Computed values

PET-MAD-S 1.6 (machine-learned potential) predicts that rhombohedral HgIn4P4S [No. 160] has a volume of 25.8 Å³/atom.